Simulation summary

Bi4 Si1 Te7 (P-3m1) was studied in GFN1-xTB (tight binding), where its volume equals 28.5 Å³ per atom.
Within HSE06, Cd2 S1 Se2 Sn1 (P-3m1) (remark: doubtful) is found to have a theoretical smallest direct gap of 1.228 eV.
LaAuZnBi2 (P3m1) was studied in r2SCAN, where its volume equals 29.9 Å³ per atom.
Within PET-MAD-S 1.6 (machine-learned potential), S1 Sc6 Sn1 Te4 (C2/m) is found to have a volume of 24.2 Å³ per atom.
Within HISS, Cr1 F6 Pt1 (P-1) ((100)-layered antiferromagnetic order) is found to have a net moment of 0.12 μB per atom.
Bi₂Ir₂O₇ pyrochlore was studied in optB88-vdW, where its density of states within about 0.4 eV of the Fermi level equals 0.350 states/eV per atom.
Cu2 La3 Sn4 (C2/m) (ε_biax = -1% in the (100) plane) was studied in LDA, where its density of states within about 0.2 eV of the Fermi level equals 0.428 states/eV per atom.
ordered Mg₀.₅Cd₀.₂₅Zn₀.₂₅Te (Cm) (-0.5% axial strain in the [001] direction) was studied in HLE17, where its hole mass (harmonic mean over directions) equals 0.482 m_e.
Within PBEsol, Be12 Ta1 (I4/mmm) is found to have an energy of formation of -0.14 eV per atom.
trigonal Se (+1.5% axial strain in the [11-20] direction) was studied in r2SCAN+D3(BJ), where its mean electron mass equals 0.23 electron masses.
Ga1 N1 Ti2 (P6₃/mmc) (-0.8% axial strain in the [1-100] direction) was studied in HSE06, where its density of states within about 0.2 eV of the Fermi level equals 0.308 states/eV per atom, its energy relative to the unstrained cell equals 0.660 meV/atom and its uniaxial stress, positive in tension equals -2.374 GPa.
Ba1 Nb5 O8 (P4/m) (ε_biax = +1.5% in the (001) plane) was studied in HSE06, where its volume equals 13.1 Å³ per atom.
Sr2ZrHfO6 (Fm-3m) (on the lattice of Sr2ZrTiO6) was studied in r2SCAN+rVV10, where its mean electron mass equals 0.47 electron masses.
Within HSE06, Os1 Pd4 Sc5 (P4/mmm) is found to have a lowest optical phonon at the zone centre (negative if imaginary) of 46.67 cm⁻¹.
Within HSE06, 2H-WTe₂ (P6₃/mmc) (+0.75% axial strain in the [11-20] direction) is found to have a theoretical band gap of 1.24 eV. Experimentally, WTe2 (1T', 6-layer polytype) has a band gap of 0.06 eV (quantum spin Hall monolayer on bilayer graphene/6H-SiC, ARPES).
Cd1 K1 O2 Rb1 (I4mm) (ε_biax = -1.5% in the (001) plane) was studied in PBEsol+D3(BJ), where its hole mass (harmonic mean over directions) equals 1.733 m_e, its energy relative to the unstrained cell equals 1.480 meV/atom and its mean in-plane stress, positive in tension equals -0.781 GPa.